Simulation summary

Task: estimate the PBEsol result for a sheet of HfNbSe4 (remark: doubtful).
Answer: density of states within about 0.4 eV of the Fermi energy 0.447 states/eV per atom

Task: estimate the HSE06 result for an atomically thin sheet of ordered Al$_{0.5}$Ga$_{0.5}$N.
Answer: VBM depth below vacuum 6.02 eV

Task: estimate the PBEsol result for the (010) face of TiSiN$_{2}$O (space group Cc, #9) (11.6 Å film).
Answer: surface energy σ 1.60 J/m²

Q: What does PBE give for KNaNb2O6 (space group R3) (remark: doubtful)?
A: The hole effective mass m$_{h}$* harmonically averaged over directions is 1.698 m_e.

Task: estimate the HSE06@PBE result for the (010) surface of GeSiO4 (space group P21/c) (8.7 Å film).
Answer: calculated E$_{gap}$ 4.61 eV

Task: estimate the rev-vdW-DF2 result for an atomically thin sheet of lead selenide PbSe (space group Cmcm, #63) (4 layers).
Answer: mean nearest-neighbour (NN) spacing 2.838 Å, thickness between the outermost atoms 20.82 Å and mean interlayer d-spacing 5.991 Å

Q: What does LDA give for the (111) face of Zr$_{3}$Al intermetallic (space group Pm-3m, #221) (10.0 Å film) (remark: doubtful: it includes the strain energy of another functional's geometry)?
A: The surface energy σ is 1.94 J/m².

Q: What does PBE give for substitutional Sn on the Ga site in ordered Ga$_{0.25}$Al$_{0.75}$N (space group P-42m, #111) (under -3% of biaxial strain in the (001) plane, 1 in 4) (remark: doubtful: it includes the strain energy of another functional's geometry)?
A: The substitution energy E$_{sub}$ is 3.48 eV.

Q: What does PBE give for the (001) face of ordered PdGe$_{0.5}$Si$_{0.5}$ (space group P2$_{1}$/m, #11) (12.6 Å film)?
A: The calculated E$_{gap}$ is 0.00 eV.

Task: estimate the PET-OMat-S (machine-learned potential) result for RhCuAg$_{2}$ intermetallic (space group Cmmm, #65).
Answer: atomic volume 15.4 Å^3/atom

Q: What does PBE give for Al2Ga2PAs2Sb (space group P2)?
A: The density is 4.214 g/cc, the mean nearest-neighbour (NN) spacing is 2.472 Å, the lattice constant a is 5.801 Å, the unit cell dimension b is 5.801 Å, the length of lattice vector c is 5.808 Å and the lattice parameter β (conventional cell) is 90.08 degrees.

Q: What does PBE give for substitutional Al on the Si site (site 3 of 3) in 6H-SiC (1 in 24)?
A: The lattice constant a is 3.099 Å, the length of lattice vector c is 15.25 Å, the avg. dopant–NN distance (4 neighbors) is 1.987 Å and the volumetric strain based on volume per atom is 0.677 %.

Task: estimate the PBEsol result for a neutral In-on-Sb antisite defect in zinc-blende InSb (space group F-43m, #216) (32-atom cell).
Answer: average outward displacement of the defect's nearest neighbors -0.050 Å and maximum host-atom displacement 0.050 Å

Q: What does HSE06 give for WTeMo2O12 (space group Cm)?
A: The calculated E$_{gap}$ is 2.06 eV.

Task: estimate the PET-OMat-S (machine-learned potential) result for substitutional Ga on the Si site (site 2 of 3) in ordered Ge$_{0.7}$Si$_{0.3}$ (space group Cm, #8) (1 in 9).
Answer: substitution energy E$_{sub}$ 0.22 eV

Q: What does PBE give for the (10-10) face of NiCdSn$_{2}$ intermetallic (space group P-3m1, #164) (3.7 Å film)?
A: The workfunction is 4.27 eV.